Simulation summary

Ca2AgZn4Ge3 (space group P-4m2), neutral Ge vacancy (4-fold site), 30-atom cell, from the pure elements
functional: HSE06
remark: doubtful: it includes the strain energy of another functional's geometry
formation enthalpy: 1.9 eV

tetragonal Pt9Pd2Zn (space group P4/mmm, tetragonal), neutral Pt monovacancy (V(Pt)) (site 3 of 4), relative to the pure elements, supercell of 48 atoms
functional: r²SCAN+SOC
remark: doubtful: it includes the strain energy of another functional's geometry
formation enthalpy: 1.2 eV

rhombohedral Ca2AsI (space group R-3m, rhombohedral), neutral Ca monovacancy (V(Ca)), relative to the pure elements, supercell of 28 atoms
functional: SevenNet-l3i5 (machine-learned potential)
formation enthalpy: 3.4 eV

Si5Ge3Sn2 (space group Cm), neutral Si-on-Sn antisite (next to 2 Ge and 2 Si), 30-atom cell, from the pure elements
functional: PET-OMat-S (machine-learned potential)
formation enthalpy: -0.2 eV

Hg2Zn3S4Se (space group I-4m2), neutral Se-on-Hg antisite, 30-atom cell, from the pure elements
functional: r²SCAN+SOC
remark: doubtful: it includes the strain energy of another functional's geometry
formation enthalpy: 2.1 eV

tetragonal CaIrAl4Si2 (space group P4/mmm, tetragonal), neutral Si antisite on the Al site (Si(Al)), relative to the pure elements, supercell of 32 atoms
functional: PBEsol
formation enthalpy: 0.5 eV

Ga2Al2N3As (space group Cm), neutral As-on-Ga antisite (site 3 of 4), 32-atom cell, from the pure elements
functional: HSE06
remark: doubtful: it includes the strain energy of another functional's geometry
formation enthalpy: 2.4 eV

tetragonal Al2S2Se (space group I4_1md, tetragonal), neutral Se antisite on the S site (Se(S)), relative to the pure elements, supercell of 40 atoms
functional: HSE06
formation enthalpy: 0.4 eV

orthorhombic CaLa3Te4 (space group Cmmm, orthorhombic), neutral Ca antisite on the La site (Ca(La)) (site 1 of 2), relative to the pure elements, supercell of 32 atoms
functional: HSE06
remark: doubtful: it includes the strain energy of another functional's geometry
formation enthalpy: -0.1 eV

tetragonal Ti2AlSn (space group P4/mmm, tetragonal), neutral interstitial Xe atom (Xe(i)), relative to the pure elements, supercell of 32 atoms
functional: PET-OMAD-S (machine-learned potential)
formation enthalpy: 8.3 eV

ScZrCu10 (space group Pmmm), neutral B interstitial, 24-atom cell, from the pure elements
functional: r2SCAN
formation enthalpy: 0.5 eV

tetragonal Pd3Al (space group I4/mcm, tetragonal), neutral interstitial C atom (C(i)), 32-atom simulation cell, Al-rich chemical potentials
functional: HSE06
remark: doubtful: it includes the strain energy of another functional's geometry
formation enthalpy: 1.2 eV

monoclinic In3GaN4 (space group Cm, monoclinic), neutral native Ga interstitial (Ga(i)), relative to the pure elements, supercell of 32 atoms
functional: r2SCAN
formation enthalpy: 4.6 eV

orthorhombic SrSn2Te3 (space group Pmc2_1, orthorhombic), neutral interstitial Ar atom (Ar(i)), relative to the pure elements, supercell of 24 atoms
functional: HSE06
remark: doubtful: it includes the strain energy of another functional's geometry
formation enthalpy: 2.2 eV

trigonal W2MoSe2Te4 (space group P3m1, trigonal), neutral Te monovacancy (V(Te)) (site 4 of 4), relative to the pure elements, supercell of 36 atoms
functional: HSE06
remark: doubtful: it includes the strain energy of another functional's geometry
formation enthalpy: 2.6 eV

Ti5Ta5Si6 (space group Amm2), neutral Ti vacancy (8-fold site), 32-atom cell, from the pure elements
functional: PET-OMat-S (machine-learned potential)
formation enthalpy: 2.6 eV